Calculated properties

We ran r²SCAN on HSE06 geometries on Pt replacing Si (Pt_Si) in 3C-SiC (3C polytype, charge 0, spin 1, about Cs symmetry, nucleus: C with 4 Si at 1.88 to 1.89 Å, 4.76 Å from the atom with the most spin, mean of 4 alike, the higher in isotropic coupling's size of 2 such) (remark: the ground state is unsure) and found that its spin-up minus spin-down electron count in the atom's Voronoi cell is 0.014 electrons. We ran DD-PBE0 on HSE06 geometries on a complex of Cr at an interstitial site and Zn on a lattice site (Cr_i–Zn_Si) in Si-I (charge 0, spin 2, about Cs symmetry, nucleus: Si with 3 Si at 2.34 to 2.38 Å, 1 Zn at 2.43 Å and 1 Cr at 2.70 Å, 2.7 Å from the atom with the most spin) and found that its spin-up minus spin-down electron count in the atom's Voronoi cell is 0.068 electrons. When Pt replacing Zr (Pt_Zr) in monoclinic ZrO2 (charge +1, spin 1/2, about C1 symmetry, nucleus: Zr with 7 O at 2.04 to 2.34 Å, 2.34 Å from the atom with the most spin) is calculated with PBEsol on HSE06 geometries, the spin-up minus spin-down electron count in the atom's Voronoi cell is -0.005 electrons. We ran HSE06 on a complex of the N self-interstitial and Hf replacing Al (N_i–Hf_Al) in wurtzite AlN (charge +1, spin 1/2, about C1 symmetry, nucleus: Hf with 6 N at 2.02 to 2.68 Å, part of the defect, 2.05 Å from the atom with the most spin) and found that its spin-up minus spin-down electron count in the atom's Voronoi cell is -0.011 electrons, its site-projected net spin of s character (PAW sphere) is -0.001 electrons and its d-orbital spin population in the atom's PAW sphere is -0.015 electrons.